Computed values

We ran r2SCAN on HSE06 geometries on a H interstitial defect next to In replacing Hf in monoclinic hafnium dioxide (charge +1, spin 1/2, about C1 symmetry, nucleus: H with 1 O at 0.97 Å and 1 Hf at 2.40 Å, part of the defect, 2.88 Å from the atom with the most spin) and found that its ¹H isotropic hyperfine coupling constant is -0.51 MHz, its ¹H anisotropic hyperfine constant b (A∥ = a + 2b) is 2.03 MHz and its atomic spin population (Voronoi partitioning) is -0.001 electrons. We ran r2SCAN on HSE06 geometries on interstitial H next to interstitial H in ZrSiO4 [I41/amd] (charge -1, spin 1/2, about C1 symmetry, nucleus: H with 1 H at 0.74 Å and 2 Zr at 2.31 to 2.46 Å, part of the defect, 2.31 Å from the atom with the most spin) (remark: this charge is never the stable one) and found that its ¹H isotropic hyperfine coupling constant is -1.45 MHz, its ¹H anisotropic hyperfine constant b (A∥ = a + 2b) is 8.82 MHz and its atomic spin population (Voronoi partitioning) is 0.065 electrons. When Ca on Al's site next to interstitial H in alpha-Al2O3 [R-3c] (charge -1, spin 1/2, about C1 symmetry, nucleus: H with 2 Al at 1.91 to 1.99 Å and 6 O at 1.98 to 2.15 Å, part of the defect and with the most spin) is calculated with PBEsol on HSE06 geometries (remark: this charge is never the stable one), the ¹H isotropic hyperfine coupling constant is 1262 MHz, the ¹H anisotropic hyperfine constant b (A∥ = a + 2b) is 7.28 MHz and the atomic spin population (Voronoi partitioning) is 0.610 electrons. When a H interstitial defect next to a substitutional C atom in diamond-cubic germanium (at the measured lattice, charge 0, spin 1/2, about C3v symmetry, nucleus: H with 1 C at 1.11 Å, part of the defect, 2.17 Å from the atom with the most spin) is calculated with r2SCAN on HSE06 geometries, the ¹H isotropic hyperfine coupling constant is -25.2 MHz, the ¹H anisotropic hyperfine constant b (A∥ = a + 2b) is 19.0 MHz and the atomic spin population (Voronoi partitioning) is 0.130 electrons. We ran r2SCAN on HSE06 geometries on a H interstitial defect next to Ta replacing Hf in hafnium zirconate [Pc, no. 7] (polar orthorhombic phase, Hf and Zr in alternate (001) planes, charge -1, spin 1/2, about C1 symmetry, nucleus: H with 1 Ta at 1.82 Å, 1 Zr at 2.02 Å and 1 Hf at 2.44 Å, part of the defect, 1.82 Å from the atom with the most spin) and found that its ¹H isotropic hyperfine coupling constant is -22.1 MHz, its ¹H anisotropic hyperfine constant b (A∥ = a + 2b) is 7.34 MHz and its atomic spin population (Voronoi partitioning) is 0.046 electrons. We ran PBEsol on HSE06 geometries on a H interstitial defect next to C replacing N in h-boron nitride [P63/mmc, no. 194] (at the measured lattice, charge -1, spin 1/2, about C3v symmetry, nucleus: H with 1 C at 1.29 Å, part of the defect and with the most spin) (remark: this charge is never the stable one) and found that its ¹H isotropic hyperfine coupling constant is 209 MHz, its ¹H anisotropic hyperfine constant b (A∥ = a + 2b) is 17.3 MHz and its atomic spin population (Voronoi partitioning) is 0.165 electrons. When a H interstitial defect next to As replacing Ge in rutile germanium oxide (charge +1, spin 1/2, about C1 symmetry, nucleus: H with 1 O at 0.99 Å, part of the defect, 2.52 Å from the atom with the most spin) is calculated with r2SCAN on HSE06 geometries (remark: this charge is never the stable one), the ¹H isotropic hyperfine coupling constant is -7.61 MHz, the ¹H anisotropic hyperfine constant b (A∥ = a + 2b) is 5.15 MHz and the atomic spin population (Voronoi partitioning) is 0.002 electrons. We ran DD-PBE0 on HSE06 geometries on Nb on Zr's site next to interstitial H in monoclinic ZrO2 [P21/c] (charge +1, spin 1/2, about C1 symmetry, nucleus: H with 1 O at 0.98 Å and 1 Nb at 2.34 Å, part of the defect, 2.34 Å from the atom with the most spin) and found that its ¹H isotropic hyperfine coupling constant is 16.3 MHz, its ¹H anisotropic hyperfine constant b (A∥ = a + 2b) is 5.34 MHz and its atomic spin population (Voronoi partitioning) is 0.017 electrons.